Simulation summary

According to r2SCAN, an In atom (with a share of the trapped electrons; neighbours O at 2.15, 2.22 and 2.36 Å; nearest metal Zn at 2.72 Å; 3.9 Å from the defect) at interstitial H (charge -1; as a hydroxyl; nearest metals Zn at 2.5 Å, Zn at 2.5 Å, Zn at 3.2 Å, Ga at 3.6 Å and In at 3.6 Å) in low-density amorphous InGaZnO₄ (4.75 g/cm³) (remark: not checked against measurements; a learned potential made the glass; metals trap two of the electrons, and in HSE06 such forms are almost never as stable as charge +1; without the cell's charged background, about 0.2 eV higher per unit of positive charge; with the core hole its sign may differ) has an initial-state In 1s binding-energy shift (relative to its element's mean in the defect-free film) of -0.09 eV and an initial-state In 1s binding-energy shift (relative to the same atom without the defect) of -0.18 eV.
At the transition-state theory on r²SCAN+rVV10 level, the reaction O-[C3H9Si]* + Zr(NMe2)4 → O-Zr(NMe2)3* + [C3H9Si]NMe2 (Zr(NMe2)4 = tetrakis(dimethylamido)zirconium) at a full inhibitor layer of (dimethylamino)trimethylsilane (bound by SiMe3(NMe2) + H* → SiC3H9* + C2H7N; 2.8 per nm²), less one molecule per cell, on amorphous SiO₂ surface bearing 4.1 OH groups per nm² (1.45 nm² cell, gas at 10 Pa) (remark: not checked against measurements; one patch of a glass that a learned potential made; the slab has a lower form; with estimated vibrations) shows a log10 of the net rate per site in s⁻¹, ignoring competing reactions (150 °C) of -23.4, a log10 of the net rate per site in s⁻¹, ignoring competing reactions (250 °C) of -19.9 and a log10 of the net rate per site in s⁻¹, ignoring competing reactions (350 °C) of -17.5.
At the r²SCAN+rVV10 level, one Ne atom on unsupported monolayer graphene containing a six-atom ring vacancy with substitutional N at its 6 edge sites shows a zero-point correction to the energy relative to the free gas (at the transition state for passing through) of 0.018 eV.
According to harmonic transition-state theory on optB88-vdW//rev-vdW-DF2, the dissociation of adsorbed CH₃CH₂CH₂CH into adsorbed CH₃CH₂CH₂C and H on W(110) (remark: the same calculation in rev-vdW-DF2 missed its lab check on barriers) has a log10 of the forward rate constant in s⁻¹ (200 °C) of 11.6, a log10 of the forward rate constant in s⁻¹ (300 °C) of 12.0, a log10 of the forward rate constant in s⁻¹ (400 °C) of 12.3 and a log10 of the backward rate constant in s⁻¹ (300 °C, per site at unit coverages) of 3.7.
According to r²SCAN on HSE06 geometries, a defect pair of C incorporated on the O sublattice and an O vacancy in polar orthorhombic HfO₂ (Pca2₁) (charge -1, spin 1/2, on the O site with 3 Hf at a mean 2.10 Å and the O site with 4 Hf at a mean 2.18 Å, about C1 symmetry, nucleus: O with 3 Hf at 2.05 to 2.17 Å, 3.74 Å from the atom with the most spin) (remark: this charge is never the stable one; the electron may be partly the host's own) has a quadrupole coupling eQVzz/h of ¹⁷O of 1.53 MHz and a net spin on the atom (in its Voronoi cell) of 0.040 electrons.
According to r²SCAN on r²SCAN+rVV10 geometries, a Br atom (bonded to 3 Cu of the surface) of reacted HBr (split into Br (on Cu) and H (on Cu)) on bare Cu(111) (coverage 1.14 per nm²) (remark: other products may be lower) has a Bader charge of Br (ground state) of -0.44 e, a Bader charge of Br (with the core hole, counting its charge) of 0.02 e and an adsorbate's gain of Bader electrons with the core hole (which overstates the charge transfer) of 0.54.
At the harmonic transition-state theory on r²SCAN+rVV10//rev-vdW-DF2 level, the reaction Ru(CH2CHCHCH2)(PhEt)* → Ru(CH2CHCHCH2)* + PhEt* on Ru(0001) precovered with 0.6 PhEt per nm² (1.59 nm² cell, PhEt: ethylbenzene) (remark: the same calculation in rev-vdW-DF2 missed its lab check on clean surfaces' barriers; may be too fast, as any rise to the separated fragments isn't counted) shows a log10 of the forward rate constant in s⁻¹ (200 °C) of 10.9, a log10 of the forward rate constant in s⁻¹ (300 °C) of 11.3, a log10 of the forward rate constant in s⁻¹ (400 °C) of 11.6 and a log10 of the reaction probability per collision from the gas (300 °C, if the layer doesn't block it) of 0.0.
According to r²SCAN+rVV10, Hf(OMe)4 adsorbed on Co(0001), with a full layer of H in fcc hollows (coverage 1.19 per nm², intact) has a net Bader charge on the adsorbate of -0.02 e, a work function change on adsorption of -0.79 eV and a magnitude of the adsorbate's Hirshfeld spin moment of 0.00 μB.
According to rev-vdW-DF2, the Sb_Mo defect 4.4 Å below the Mo(110) surface (remark: this method missed its lab check on pure metals) has a substitution energy (Sb taken from gaseous SbH3 minus 3/2 H2, Mo returned to solid Mo) of -0.66 eV.
According to HSE06 on r²SCAN geometries, SiGe (F-43m) at a substitutional Sn doping level of 3.7×10²⁰ cm⁻³ (Ge-site dopant fraction x = 1.56%) (ordered alloy, periodic array of neutral dopants, at the undoped r2SCAN lattice, no spin-orbit coupling) (remark: not checked against measurements) has a band velocity relative to the undoped band's (corrected for the array's band folding, conduction band, at the level that one electron per dopant would reach) of 1, a spectral weight kept by the unfolded band (conduction band, at the level that one electron per dopant would reach) of 99 %, a share of the band on Sn (conduction band, at the level that one electron per dopant would reach) of 0.9 % and a share of the band on the replaced atom before doping (conduction band, at the level that one electron per dopant would reach) of 0.8 %.
According to ωB97M-V/C-PCM//B3LYP-D4, In(OH)₂(H₂O)–PH₂ + H2O (aqueous In–P cleavage, InP cluster model) (2 further explicit waters, in pure water, hydrolysis) (remark: this method missed its lab check; the change with temperature is unreliable; the metal has fewer neighbors than in many solids, so may react far more easily than its film; the metal may hold too few waters; ωB97M-V's barriers on metals are below measured ones) has a log10 of the Eyring rate per bond in s⁻¹ (80 °C, in pure water) of -1.7 and a log10 of the Eyring rate per bond in s⁻¹ (160 °C, in pure water) of -0.5.
At the PBEsol on r²SCAN+rVV10 geometries level, perovskite (BaTiO₃)_8 containing 3 substitutional Zr at Ti positions (one quasi-random cell, stress-free, space group Cm, pseudocubic axes a ≤ b ≤ c) (remark: not checked against measurements) shows a mean Born effective charge of Ba along a of 2.75 e, a mean Born effective charge of Ba along b of 2.79 e, a mean Born effective charge of Ba along c of 2.79 e, a mean Born effective charge of Zr along a of 6.59 e, a mean Born effective charge of Zr along b of 6.41 e and a mean Born effective charge of Zr along c of 6.41 e.